Computed values

formula	space group	system	theory	median free path of the heat carriers [nm]	median vg of heat-carrying phonons [km/s]	thermal-conductivity-weighted median phonon lifetime [ps]
BaAl4Se7	Pc, No. 7	at a temperature of 300 K	r2SCAN+rVV10	1.5	0.91	2.1
CoAsO4	I41md, No. 109	at a temperature of 300 K	r2SCAN+U	73	5.0	14
Sr4PdO6	R-3c, No. 167	at a temperature of 600 K	r²SCAN	9.1	2.8	2.8
jeppeite (K2Ti6O13)	C2/m	at 300 K	r²SCAN	20	3.4	5.0